GaN, Ru replacing Ga, charge -1, spin 2, about Cs symmetry, nucleus: Ga with 4 N at 1.90 to 1.96 Å, 3.24 Å from the atom with the most spin, mean of 2 alike | DFT-HSE06 (remark: the ground state is unsure) | quadrupole coupling eQVzz/h of ⁶⁹Ga -11.0 MHz | field-gradient asymmetry η 0.20 | net spin on the atom (in its Voronoi cell) 0.008 electrons | net s spin on the atom (in its PAW sphere) 0.001 electrons | net p spin on the atom (in its PAW sphere) 0.002 electrons | net d spin on the atom (in its PAW sphere) 0.004 electrons
beta-Ga2O3 (C2/m), Al on Ga's site next to Be on Ga's site, charge +1, spin 1, on the Ga site with 4 O at a mean 1.84 Å and the Ga site with 6 O at a mean 2.00 Å, about C1 symmetry, nucleus: Ga with 6 O at 1.91 to 2.18 Å, 2.18 Å from the atom with the most spin | r2SCAN on HSE06 geometries | quadrupole coupling eQVzz/h of ⁶⁹Ga 25.6 MHz | net spin on the atom (in its Voronoi cell) -0.006 electrons